Relaxed structures from a DFT study of S on As's site at the As core of the 30° Shockley partial in AlAs (F-43m)

They can include metastable forms and reference structures, such as a clean host or a free molecule. Learned potentials proposed many of the starting structures, and made any amorphous part.

The defect in the dipole's cell (Al288As287S, net moment 1 μB), relaxed in r2SCAN:
576
Lattice="21.4726 -19.6914 0.9582 20.3661 19.6914 -0.876 0 0 16.0645" pbc="T T T"
As 12.515 9.411 -0.381
Al 14.851 10.222 -0.259
Al 28.774 10.275 -0.309
As 17.21 6.134 -0.209
As 24.189 6.141 -0.174
Al 19.535 6.95 -0.174
Al 26.497 6.968 -0.23
As 19.517 9.41 -0.189
As 26.472 9.424 -0.231
Al 21.838 10.231 -0.181
As 14.88 12.688 -0.235
Al 17.214 13.505 -0.158
Al 24.17 13.518 -0.17
Al 24.252 3.685 -0.119
As 21.851 12.692 -0.145
As 17.28 15.967 -0.071
As 24.214 15.977 -0.093
Al 15.097 0.402 0.039
Al 22.071 0.403 0.023
Al 19.617 16.803 -0.045
As 12.793 -0.429 0.121
Al 26.911 -2.867 0.224
Al 12.956 -2.88 0.279
As 29.343 -6.957 0.38
As 31.689 -3.602 0.372
Al 10.701 -6.131 0.489
Al 31.671 -6.096 0.472
As 10.66 -3.673 0.529
As 8.4 -6.971 0.605
Al 6.165 -2.881 0.739
Al 34.047 -2.854 0.81
As 6.365 -0.423 0.861
Al 4.063 0.417 0.942
As 41.273 -0.425 1.059
Al 38.983 0.416 1.118
As 34.257 -0.395 1.195
As 4.258 2.875 1.198
Al 6.616 3.664 1.264
As 6.663 6.134 1.357
Al 34.577 3.773 1.465
As 34.591 6.214 1.506
Al 9.005 6.926 1.545
Al 11.348 10.254 1.605
As 11.406 2.789 1.667
As 32.257 3.048 1.661
As 13.698 6.119 1.707
Al 29.95 7.026 1.655
As 29.939 9.468 1.677
Al 13.732 3.649 1.786
Al 27.707 3.701 1.827
As 20.706 6.135 1.84
As 27.66 6.157 1.773
Al 16.028 6.942 1.787
Al 23.021 6.955 1.833
As 16.021 9.407 1.762
As 22.996 9.411 1.824
Al 18.349 10.225 1.817
Al 25.31 10.234 1.787
As 25.31 12.688 1.826
As 18.454 2.861 1.885
As 25.415 2.863 1.895
Al 20.769 3.678 1.9
As 18.369 12.688 1.852
Al 20.695 13.511 1.871
Al 23.076 16.812 1.936
As 16.299 -0.419 2.047
As 23.258 -0.421 2.036
As 30.121 -0.422 1.996
Al 18.598 0.406 2.023
Al 25.558 0.408 2.008
As 20.751 15.972 1.954
Al 32.264 0.677 2.106
As 18.766 -16.814 2.199
Al 21.086 -15.986 2.163
As 21.148 -13.525 2.243
Al 21.141 -6.147 2.246
As 21.083 -3.69 2.175
Al 16.424 -2.873 2.193
Al 23.397 -2.876 2.18
Al 11.595 0.35 2.152
Al 16.538 -12.679 2.302
Al 23.473 -12.706 2.25
As 16.535 -10.228 2.327
As 23.495 -10.244 2.279
Al 18.85 -9.416 2.281
Al 25.824 -9.435 2.322
As 18.826 -6.961 2.262
As 25.817 -6.97 2.294
Al 14.179 -6.153 2.337
As 14.127 -3.702 2.279
As 28.105 -3.687 2.274
Al 30.434 -2.858 2.324
Al 11.89 -9.42 2.444
Al 28.145 -6.153 2.365
As 30.497 -10.283 2.462
As 11.871 -6.972 2.464
As 32.841 -6.954 2.511
Al 7.252 -6.175 2.639
Al 9.558 -2.85 2.628
Al 35.186 -6.172 2.721
As 7.271 -3.733 2.718
As 35.242 -3.705 2.804
Al 37.6 -2.895 2.901
As 2.875 -0.414 2.936
Al 7.497 0.41 2.932
Al 0.577 0.417 3.005
As 37.82 -0.436 3.105
Al 35.544 0.405 3.182
As 9.648 -0.526 3.257
As 7.773 2.858 3.288
As 35.682 2.872 3.434
Al 33.434 7.016 3.531
Al 10.156 3.579 3.601
As 10.174 6.072 3.584
As 12.513 9.409 3.637
Al 31.106 3.85 3.677
As 31.102 6.272 3.662
Al 12.503 6.928 3.689
Al 28.777 10.248 3.706
As 14.954 2.844 3.822
As 28.865 2.88 3.833
As 17.213 6.134 3.808
As 24.188 6.138 3.839
Al 19.536 6.949 3.843
Al 26.494 6.966 3.786
As 19.515 9.408 3.827
As 26.469 9.417 3.784
Al 14.846 10.226 3.759
Al 21.836 10.228 3.836
As 14.871 12.696 3.785
Al 24.161 13.512 3.846
As 21.944 2.858 3.917
Al 17.271 3.676 3.876
Al 24.246 3.682 3.896
As 21.844 12.687 3.871
Al 17.206 13.506 3.861
As 24.199 15.971 3.927
As 19.788 -0.418 4.036
Al 22.085 0.402 4.028
Al 28.96 0.415 3.995
As 17.262 15.97 3.953
Al 19.597 16.804 3.973
As 12.905 -0.445 4.142
As 26.683 -0.425 4.052
Al 15.175 0.393 4.071
As 22.228 -16.812 4.164
Al 17.624 -15.983 4.223
Al 24.564 -15.988 4.172
As 17.606 -3.694 4.199
As 24.578 -3.697 4.212
Al 19.909 -2.872 4.171
Al 26.898 -2.876 4.25
As 17.674 -13.522 4.296
As 24.631 -13.526 4.257
Al 19.992 -12.701 4.258
Al 26.969 -12.722 4.319
As 26.997 -10.251 4.341
As 20.005 -10.241 4.287
Al 15.375 -9.421 4.345
Al 22.326 -9.426 4.283
As 15.353 -6.971 4.331
As 22.31 -6.966 4.263
Al 24.634 -6.157 4.288
Al 17.661 -6.148 4.27
Al 12.984 -2.894 4.306
As 13.064 -10.236 4.427
Al 29.332 -9.436 4.448
As 29.343 -6.956 4.398
As 31.701 -3.611 4.393
Al 10.732 -6.216 4.519
Al 31.674 -6.106 4.49
As 8.408 -7.001 4.62
As 10.717 -3.786 4.557
Al 6.146 -2.878 4.744
Al 34.071 -2.878 4.81
As 6.262 -0.414 4.894
Al 3.993 0.427 4.985
As 41.224 -0.421 5.075
Al 38.93 0.416 5.15
Al 32.232 0.678 5.08
As 34.373 -0.435 5.183
As 4.238 2.883 5.225
Al 6.593 3.688 5.284
As 6.653 6.151 5.385
Al 34.583 3.768 5.464
As 34.59 6.21 5.522
As 32.272 3.027 5.644
Al 9.002 6.927 5.557
Al 11.346 10.255 5.621
As 11.389 2.762 5.669
As 13.691 6.104 5.719
Al 29.943 7.022 5.694
As 29.939 9.458 5.702
Al 13.727 3.629 5.792
Al 27.693 3.702 5.833
As 27.653 6.155 5.789
Al 16.022 6.935 5.8
Al 23.023 6.95 5.849
As 16.016 9.401 5.776
As 22.992 9.405 5.84
Al 18.345 10.219 5.832
Al 25.306 10.22 5.804
As 25.298 12.671 5.839
As 18.468 2.861 5.899
As 25.403 2.86 5.911
Al 20.778 3.679 5.918
As 20.709 6.135 5.857
As 18.363 12.681 5.866
Al 20.687 13.506 5.885
Al 23.051 16.807 5.946
As 30.229 -0.384 5.985
Al 18.651 0.409 6.044
Al 25.52 0.405 6.043
As 20.733 15.966 5.967
As 16.376 -0.427 6.066
As 23.23 -0.426 6.062
Al 11.609 0.321 6.103
As 18.749 -16.814 6.221
Al 21.072 -15.983 6.181
As 21.078 -3.693 6.195
Al 16.456 -2.882 6.21
Al 23.391 -2.879 6.201
As 21.141 -13.523 6.259
Al 16.537 -12.682 6.319
Al 23.468 -12.702 6.266
As 16.533 -10.231 6.347
As 23.493 -10.241 6.295
Al 18.848 -9.418 6.3
Al 25.824 -9.431 6.34
As 18.823 -6.963 6.283
As 25.82 -6.965 6.311
Al 21.138 -6.15 6.265
As 14.169 -3.729 6.288
As 28.118 -3.674 6.29
Al 30.449 -2.83 6.335
Al 14.199 -6.178 6.354
Al 28.149 -6.144 6.383
As 30.496 -10.282 6.479
Al 11.907 -9.479 6.463
As 11.912 -7.052 6.476
As 32.839 -6.953 6.532
Al 7.242 -6.211 6.643
Al 9.56 -3.033 6.607
Al 35.179 -6.16 6.745
As 7.239 -3.769 6.722
As 35.222 -3.688 6.844
Al 37.578 -2.88 6.926
As 2.806 -0.418 6.957
Al 0.531 0.423 7.017
Al 7.339 0.421 6.954
As 37.738 -0.415 7.142
As 9.525 -0.623 7.186
Al 35.441 0.452 7.275
As 7.772 2.845 7.298
As 35.655 2.904 7.466
Al 10.167 3.579 7.608
As 10.172 6.069 7.595
Al 33.432 6.997 7.562
Al 31.102 3.768 7.686
As 31.112 6.212 7.671
Al 12.504 6.928 7.699
As 12.512 9.408 7.651
Al 28.771 10.242 7.723
As 14.963 2.849 7.83
As 28.842 2.888 7.84
As 17.215 6.136 7.821
Al 26.494 6.955 7.809
As 19.513 9.408 7.844
As 26.467 9.407 7.802
Al 14.846 10.224 7.772
As 14.873 12.693 7.796
As 21.947 2.856 7.94
Al 17.28 3.678 7.886
Al 24.251 3.68 7.92
As 24.186 6.135 7.86
Al 19.538 6.949 7.858
Al 21.834 10.225 7.852
As 21.836 12.683 7.886
Al 17.207 13.506 7.874
Al 24.152 13.503 7.857
As 24.175 15.96 7.934
As 26.715 -0.416 8.044
Al 15.214 0.4 8.045
Al 29.003 0.444 7.959
As 17.264 15.969 7.961
Al 19.597 16.804 7.99
As 12.962 -0.462 8.065
As 19.785 -0.418 8.082
Al 22.081 0.401 8.066
As 22.214 -16.809 8.181
Al 17.608 -15.981 8.247
Al 24.547 -15.977 8.19
As 17.609 -3.696 8.23
As 24.581 -3.694 8.228
Al 19.912 -2.874 8.196
As 17.669 -13.52 8.316
As 24.623 -13.518 8.276
Al 19.988 -12.701 8.277
Al 26.962 -12.716 8.345
As 20.004 -10.241 8.305
Al 22.326 -9.426 8.302
As 22.31 -6.966 8.28
Al 17.662 -6.151 8.296
Al 24.634 -6.155 8.306
Al 13.016 -2.916 8.293
Al 26.901 -2.868 8.263
As 26.994 -10.248 8.362
Al 15.372 -9.428 8.37
As 15.354 -6.977 8.362
As 29.341 -6.957 8.416
As 31.692 -3.606 8.412
As 13.062 -10.252 8.469
Al 29.33 -9.437 8.464
Al 10.751 -6.306 8.502
Al 31.67 -6.096 8.508
As 10.782 -3.899 8.503
As 8.406 -7.012 8.63
Al 6.114 -2.899 8.743
Al 34.047 -2.823 8.853
As 6.144 -0.429 8.901
Al 3.905 0.441 8.996
As 41.231 -0.422 9.1
As 34.204 -0.373 9.236
Al 38.942 0.415 9.152
As 4.231 2.887 9.236
Al 6.599 3.672 9.3
As 6.654 6.138 9.403
Al 34.544 3.761 9.512
As 34.586 6.206 9.556
Al 9.002 6.92 9.573
Al 11.346 10.254 9.637
As 11.439 2.808 9.675
As 32.238 3.023 9.672
As 13.706 6.132 9.732
Al 29.952 7.014 9.697
As 29.941 9.456 9.713
As 9.583 -0.62 9.757
Al 13.76 3.668 9.801
As 27.662 6.148 9.81
Al 16.035 6.949 9.815
As 16.021 9.413 9.792
Al 18.349 10.227 9.849
Al 25.309 10.225 9.818
As 25.304 12.679 9.849
As 18.458 2.86 9.918
As 25.418 2.86 9.933
Al 20.773 3.677 9.935
Al 27.715 3.691 9.875
As 20.707 6.134 9.874
Al 23.023 6.951 9.868
As 22.995 9.407 9.856
As 18.365 12.689 9.884
Al 20.69 13.51 9.903
As 30.083 -0.431 9.972
Al 11.783 0.382 10.014
As 20.737 15.97 9.986
Al 23.058 16.807 9.965
As 16.316 -0.419 10.103
As 23.256 -0.422 10.083
Al 18.612 0.407 10.075
Al 25.556 0.404 10.054
As 18.746 -16.815 10.235
Al 21.066 -15.983 10.201
As 21.083 -3.692 10.217
Al 16.445 -2.874 10.231
Al 23.397 -2.877 10.219
As 21.139 -13.523 10.278
Al 16.531 -12.684 10.342
Al 23.464 -12.704 10.288
As 23.49 -10.244 10.314
Al 18.848 -9.419 10.32
As 18.826 -6.963 10.305
As 25.812 -6.973 10.329
Al 21.141 -6.149 10.284
As 14.153 -3.713 10.316
As 28.097 -3.694 10.308
Al 30.417 -2.84 10.346
Al 32.214 0.671 10.331
As 16.533 -10.231 10.371
Al 25.819 -9.435 10.36
Al 14.189 -6.167 10.375
Al 28.139 -6.155 10.399
Al 9.573 -3.007 10.422
As 30.496 -10.287 10.495
Al 11.9 -9.454 10.499
As 11.893 -7.015 10.526
As 32.84 -6.953 10.545
Al 7.248 -6.197 10.649
As 7.26 -3.751 10.706
Al 35.183 -6.165 10.755
As 35.238 -3.7 10.84
Al 7.506 0.391 10.786
Al 37.594 -2.888 10.939
As 2.817 -0.42 11.004
As 37.809 -0.432 11.147
Al 0.533 0.421 11.057
Al 35.515 0.377 11.233
As 7.821 2.81 11.291
As 35.663 2.856 11.473
Al 10.189 3.58 11.619
As 10.181 6.068 11.611
Al 33.43 7.022 11.582
Al 31.141 3.835 11.715
As 31.104 6.266 11.702
Al 12.51 6.931 11.717
As 12.514 9.411 11.668
Al 28.781 10.256 11.738
As 17.212 6.134 11.838
Al 26.501 6.967 11.822
As 26.473 9.422 11.817
Al 14.848 10.228 11.79
As 14.872 12.697 11.816
As 14.946 2.854 11.851
As 28.89 2.864 11.867
Al 17.272 3.675 11.907
Al 24.252 3.681 11.934
As 24.192 6.138 11.875
Al 19.536 6.95 11.875
As 19.517 9.41 11.859
Al 21.838 10.231 11.867
As 21.85 12.691 11.9
Al 17.207 13.509 11.895
Al 24.169 13.515 11.871
As 24.215 15.976 11.943
Al 28.994 0.388 12.018
As 21.946 2.858 11.955
As 17.265 15.971 11.987
Al 19.601 16.804 12.012
As 12.798 -0.438 12.13
As 19.78 -0.416 12.095
As 26.697 -0.422 12.09
Al 15.108 0.403 12.078
Al 22.084 0.403 12.078
As 22.217 -16.81 12.198
Al 24.554 -15.983 12.21
As 17.601 -3.689 12.249
As 24.578 -3.698 12.248
Al 19.907 -2.871 12.213
Al 17.6 -15.99 12.26
As 17.67 -13.528 12.332
As 24.626 -13.523 12.295
Al 19.987 -12.704 12.295
As 20.004 -10.244 12.323
Al 22.325 -9.427 12.32
As 22.31 -6.968 12.299
Al 24.633 -6.156 12.323
Al 17.659 -6.145 12.312
Al 12.975 -2.89 12.305
Al 26.897 -2.872 12.283
Al 26.967 -12.724 12.364
As 26.998 -10.254 12.379
Al 15.373 -9.414 12.388
As 15.349 -6.962 12.382
As 29.345 -6.955 12.429
As 31.704 -3.595 12.417
As 13.062 -10.226 12.495
Al 29.333 -9.437 12.48
Al 10.708 -6.159 12.516
Al 31.674 -6.089 12.519
As 10.675 -3.693 12.501
As 8.404 -6.986 12.645
Al 6.165 -2.88 12.747
Al 34.081 -2.858 12.852
As 6.378 -0.418 12.851
Al 32.28 0.671 12.927
Al 4.065 0.417 12.975
As 41.227 -0.423 13.136
Al 38.932 0.413 13.192
As 4.266 2.872 13.242
As 34.415 -0.445 13.274
Al 6.633 3.644 13.306
As 6.668 6.118 13.412
Al 34.57 3.767 13.5
As 34.597 6.211 13.561
Al 9.008 6.921 13.588
As 11.392 2.78 13.714
As 32.285 3 13.692
Al 29.951 7.032 13.727
As 29.938 9.476 13.739
Al 11.347 10.256 13.653
Al 13.734 3.642 13.83
As 13.692 6.112 13.752
As 27.662 6.157 13.823
Al 16.026 6.938 13.832
As 16.02 9.403 13.807
Al 25.315 10.238 13.835
As 18.454 2.862 13.935
As 25.418 2.863 13.946
Al 27.715 3.697 13.857
As 20.709 6.136 13.889
Al 23.025 6.956 13.881
As 23 9.415 13.872
Al 18.349 10.223 13.864
As 18.373 12.685 13.897
As 25.314 12.696 13.869
Al 20.699 13.511 13.918
As 30.287 -0.363 14.017
Al 20.771 3.678 13.951
As 20.761 15.972 13.997
Al 23.089 16.811 13.977
As 16.278 -0.413 14.106
As 23.248 -0.422 14.103
Al 11.639 0.359 14.144
Al 18.588 0.407 14.079
Al 25.545 0.406 14.08
Al 21.07 -15.986 14.217
As 21.08 -3.691 14.232
Al 16.42 -2.868 14.243
Al 23.394 -2.876 14.235
As 18.748 -16.816 14.251
As 21.142 -13.525 14.294
Al 23.468 -12.704 14.304
As 23.495 -10.242 14.329
Al 18.85 -9.416 14.335
As 18.826 -6.961 14.319
As 25.823 -6.964 14.343
Al 21.141 -6.147 14.3
As 14.118 -3.691 14.329
As 28.125 -3.673 14.318
Al 16.538 -12.678 14.353
As 16.537 -10.227 14.384
Al 25.825 -9.429 14.373
Al 14.175 -6.145 14.388
Al 28.152 -6.141 14.412
Al 30.448 -2.801 14.35
S 9.558 -0.607 14.404
As 30.498 -10.287 14.509
Al 11.885 -9.402 14.504
As 11.86 -6.946 14.523
As 32.838 -6.951 14.56
Al 9.559 -2.909 14.562
Al 7.258 -6.171 14.674
As 7.264 -3.714 14.743
Al 35.182 -6.168 14.779
As 35.232 -3.702 14.875
Al 7.528 0.377 14.92
Al 37.586 -2.883 14.962
As 2.901 -0.416 14.979
Al 0.599 0.417 15.048
As 37.774 -0.422 15.196
Al 35.49 0.45 15.29
As 7.826 2.809 15.325
As 35.671 2.902 15.493
As 10.179 6.079 15.631
Al 33.43 7.019 15.58
Al 10.188 3.596 15.668
Al 31.121 3.768 15.697
As 31.118 6.215 15.709
Al 12.509 6.931 15.739
As 14.943 2.853 15.872
As 28.86 2.891 15.877
Al 17.267 3.675 15.924
Al 29.052 0.447 15.974
As 21.945 2.859 15.969
As 19.768 -0.416 16.096
As 26.755 -0.412 16.087
As 22.236 -16.812 16.206
Al 24.573 -15.992 16.216
Al 19.899 -2.871 16.223
Al 17.62 -15.98 16.278
As 17.676 -13.52 16.346
As 24.635 -13.529 16.305
Al 19.993 -12.7 16.31
As 20.009 -10.24 16.337
Al 22.33 -9.423 16.334
As 22.316 -6.964 16.312
Al 24.639 -6.151 16.336
Al 17.653 -6.144 16.322
As 17.591 -3.689 16.254
As 24.589 -3.691 16.259
Al 26.972 -12.725 16.367
As 26.999 -10.254 16.388
Al 15.369 -9.414 16.397
As 15.342 -6.962 16.386
As 13.053 -10.223 16.487
Al 29.333 -9.438 16.494
